Calculated properties

CCSD(T) with measured sublimation enthalpies run on reaction Ru(tmm)(CO)3(g) + CH3OH(g) → Ru(s) + CH3C(CH2)CH3(g) + HCHO(g) + 3 CO(g), tmm: trimethylenemethane finished: ΔH_rxn(298 K) = 1.39 eV
DFT (r2SCAN) run on oxygen interstitial (O_i) in a-In-Ga-Zn-O with In:Ga:Zn = 5:1:6, charge 0, as a peroxide ion, with O bonded to In at 2.17 Å, Zn at 2.21 Å, In at 2.55 Å, and O bonded to In at 2.13 Å, In at 2.38 Å, In at 2.41 Å (remark: a learned potential made the glass) finished: O–O bond length = 1.502 Å, highest harmonic LVM wavenumber of the defect in a rigid host = 842 1/cm, average Bader charge of those O atoms = -0.72 e
PBE0-D3(BJ) run on gaseous CuCl(CO) finished: d(Cu-Cl), centre to ligand = 2.055 Å, d(Cu-C), centre to ligand = 1.782 Å, intrinsic atomic orbital partial charge on the central copper = 0.68 e, Bader partial charge on the Cu centre = 0.63 e
PBE0-D3(BJ)/SMD//B3LYP-D4 run on scission of the Si-N bond of SiF3-N(SiH3)2 (a Si3N4 model cluster) by HF2⁻ in aqueous solution, 3 further explicit waters, etchant at 1 mol/L, associative path (remark: this method missed its lab check; the change with temperature is unreliable; ωB97M-V's Si-N barriers are far below those from measured etch rates) finished: log10(k_Eyring/s⁻¹) per bond at 80 °C with 1 mol/L etchant = 6.2